1. gaseous AlH(OH)2⁻, doublet, anion of: hydridodihydroxoaluminium: ωB97X-D3(BJ) (remark: the ion is at best metastable) Al–H distance (center to ligand) 1.625 Å, length of the shortest bond between central Al and ligand O 1.765 Å, longest Al–O distance from the central atom to a ligand 1.772 Å, θ_min(H–Al–O) 108 degrees, maximum H-Al-O angle 114 degrees, oxygen–aluminum–oxygen angle 112 degrees
2. reaction AlH(CH3)2(g) + Si2H6(g) → Al(SiH3)(CH3)2(g) + SiH4(g): ωB97X-D3(BJ) length of the first reactant's aluminum–hydrogen bond undergoing reaction 1.59 Å, Mayer's bond order for the reacting aluminum-hydrogen bond in the first-listed reactant 0.94, atomic charge of Al in the first reactant from Hirshfeld population analysis 0.55 e, Si-Si bond length (reacting bond, second reactant) 2.33 Å, order of the reacting silicon-silicon bond in the second reactant from Mayer analysis 0.95, Hirshfeld atomic charge of Si at the reaction center in reactant 2 0.2 e
3. gaseous AlH(OH2), name: aquahydridoaluminium: ωB97X-D3(BJ) (remark: a structure keeps a stray imaginary mode) Al–H distance (center to ligand) 1.669 Å, Al–O distance 2.152 Å, angle between the Al–H and Al–O bonds 81 degrees
4. gaseous [AlH2(OMe)]2: PBE0-D3(BJ) central-atom-to-ligand Al-H distance 1.586 Å, central-atom-to-ligand Al-O distance 1.846 Å, IAO charge on the central Al 0.93 e, q(Al) of the central atom from Bader analysis 2.37 e, internuclear distance between the central atoms 2.797 Å